crystal; space group; system; method; remark; result
Br/Ge(100)-(2×1) with Br-Ge-Ge-Br dimers; -; "etch step (*Ge)GeBr3 + HCl(g) → *GeH + GeBr3Cl(g) (HCl breaking the last Ge-Ge back bond; once the site has reacted with 2 Br2), 1.28 nm² supercell"; HSE06-D3(BJ)//r2SCAN+rVV10 with a ωB97M-V cluster correction; "not checked against measurements; includes the strain of a crowded layer; may include the relief of strain in an etched pit; other bonds change too"; "reaction energy (from the separated reactants to the separated products) -2.01 eV; reaction energy (from the separated reactants to the adsorbed products, before desorption) -2.37 eV; desorption energy of the gaseous product 0.36 eV"
SiO2 on the polar faces of 4H-SiC; -; "Si atom (bonded to 1 O at 1.66 Å and 2 C at 1.88 Å; 1.8 Å from the defect's centre; 0.9 Å into the 4H-SiC from the interface at the Si face (0001) of 4H-SiC) at a C vacancy (charge 0; 1.3 Å into the 4H-SiC from the interface at the Si face (0001) of 4H-SiC) in a stack"; HSE06 ΔSCF; "atoms' shifts narrowly missed their lab check; one small model of the interface; atoms move off their sites; the frozen core made Si's shifts 12% too large in test molecules"; core-level Si 2p binding-energy shift (relative to the same atom without the defect) -0.23 eV
gallium monophosphide (GaP); F-43m; (111) surface plane, step-cut slab, t = 18.9 Å, 2D cell parameters 7.71 Å, 7.71 Å and 60°, on one side, P at 0.09 Å inward of the atom nearest the vacuum; r²SCAN; may depend on the slab's thickness; "Bader charge -0.73 e; shortest P-Ga distance 2.289 Å"
sphalerite (zinc monosulfide); -; interstitial Fe atom, at the chemical-potential limit giving the lowest formation energy, Δμ(Fe) = 0 eV (elemental reference); r2SCAN with HSE06 band edges; "a lower state may be missing; not checked against measurements"; "formation energy with Fermi level at valence band top (charge +2) -0.47 eV; formation energy with Fermi level at valence band top (charge +1) 0.84 eV; formation energy with Fermi level at valence band top (charge 0) 3.57 eV; formation energy with Fermi level at valence band top (charge -1) 7.30 eV; formation energy with Fermi level in mid gap 2.52 eV"
HfO2(-111) (monoclinic, hydroxylated, 2.3 terminal OH nm⁻² + 2.3 bridging OH nm⁻²); -; "surface Hf atom (bonded to 5 O, and to Cl of the adsorbate; 1.6 Å below the adsorbate-free surface's top heavy atom) beside intact adsorbed WCl6, 0.76 nm⁻² coverage"; PBEsol ΔSCF on r2SCAN+rVV10 geometries; "its lab check passed, but had no case like this; at best metastable, as a reacted form is lower; a bond of the surface opens; less sure for a transition metal in a compound"; core-level Hf 4f7/2 binding-energy shift (relative to the substrate's own line) 0.15 eV
Al7BN8; Cm; interstitial Ag atom, ordered phase of the alloy, optimal growth conditions for incorporation, Ag chemical potential 0 eV relative to its elemental reference; r2SCAN with HSE06 band edges; "a lower state may be missing; an unsure finite-size correction; not checked against measurements"; "formation energy with Fermi level at valence band top (charge +5) 1.33 eV; formation energy with Fermi level at valence band top (charge +4) 0.99 eV"
non-crystalline HfO2 layer over a non-crystalline InGa3Zn2O8 underlayer; -; "O atom (bonded to 1 H at 0.97 Å and 1 In at 2.09 Å with an angle of 106°; bonded to the added H; 2.6 Å into the amorphous InGa3Zn2O8 from the interface) at a Ga vacancy with added 3 H (charge 0; 2.5 Å into the amorphous InGa3Zn2O8 from the interface) in a stack"; HSE; one small model of the interface; intrinsic-atomic-orbital (IAO) charge of O (ground state) -0.80 e
amorphous SiO2 capacitor with Mo(110) electrodes and 1.8 excess O atoms per nm²; -; "O atom (bonded to 1 B at 1.39 Å, 1 Si at 1.64 Å and 1 Mo at 2.38 Å; bonded to the added B; 2.3 Å into the amorphous SiO2 from the electrode's outer plane) at interstitial B (1.7 Å into the amorphous SiO2 from the electrode's outer plane) in a stack"; r2SCAN ΔSCF; "atoms' shifts narrowly missed their lab check; one small model of the interface; the stack has a lower, rebuilt form; includes a wider rearrangement of the stack"; core-level O 1s binding-energy shift (relative to the same atom without the defect) 2.02 eV
amorphous InGaZnO_x (In/Ga/Zn molar ratio 1/4/1); -; Ga atom (bonded to 4 O at 1.79 to 1.96 Å), pristine, quenched model 7; LAK on r2SCAN geometries; "such values missed their lab check; a learned potential made the glass"; quadrupole coupling C_Q of ⁷¹Ga 29.3 MHz
interstitial Ni atom in porous organosilicate glass (SiCOH) with two methyls per three Si atoms; -; net charge -1, Fermi energy at midgap, cell average over ground-state sites; PBEsol on r2SCAN geometries; "not checked against measurements; the glass is a bond-switching model; an electronic state is unsure"; "solution energy (against bulk Ni) 5.42 eV; solution energy (against a free Ni atom) -0.04 eV"
non-crystalline In-Zn oxide of metal composition In:Zn = 1:3; -; "O atom (bonded to 4 Zn; 3.76 Å from the defect) at an O vacancy holding one H (charge -1; as H on metal; the missing O was bonded to 1 In and 3 Zn; nearest metals In at 1.7 Å, Zn at 1.9 Å, Zn at 2.0 Å, Zn at 2.2 Å and Zn at 3.1 Å)"; r²SCAN; "such values missed their lab check; a learned potential made the glass; it may ionize in a larger cell; metals trap two of the electrons, and in HSE06 such forms are almost never as stable as charge +1"; "quadrupole coupling C_Q of ¹⁷O 3.81 MHz; field-gradient asymmetry η 0.57"
B(CF3)⁻ formation through loss of neutral CF3 in DEA to gaseous B(CF3)2; -; -; CCSD(T)//ωB97X-D3(BJ); not checked against measurements; thermochemical threshold energy at 0 K 2.15 eV
p(2×2)-O on Ir(111) at a quarter monolayer in fcc hollows; -; "band of the antisymmetric Ru-C stretch of CH bonded to two C and Ru (mixed with the symmetric Ir-C stretch of CH bonded to two C and Ir; skeletal bend at CH bonded to two C and Ru; 2 modes per cell) at the reacting site after the step RuCp2 → Ru(C5H5)* + C5H5*, 1.0 nm² supercell"; rev-vdW-DF2; "such values missed their lab check in r2SCAN+rVV10; the product may have lower forms"; harmonic wavenumber (intensity-weighted mean) 348 cm-1
reaction Ru(EtCp)2* → Ru(cyclo[C(CH2CH3)CCHCHCH])(EtCp)* + H* on Ru(10-15) precovered with 11.8 H per nm²; -; 1.69 nm² surface supercell; rev-vdW-DF2; "this method missed its lab check on clean surfaces' barriers; an adsorbate's ring lies on the surface, and has nearly left its metal; an adsorbed state may be short-lived"; activation barrier from the adsorbed reactant 0.98 eV
the reaction WCl5(g) + 5/2 H2(g) → W(s) + 5 HCl(g); -; -; ωB97M-V with measured sublimation enthalpies; this method missed its lab check; reaction enthalpy at 298 K -0.28 eV
gas-phase reaction cyclo[C(CHCHO)CHCHCHCH] → cyclo[C(CHCO)CHCHCHCH] + H; -; -; ωB97M-V//PBE0-D3(BJ); -; reaction enthalpy at 298 K 302.3 kJ/mol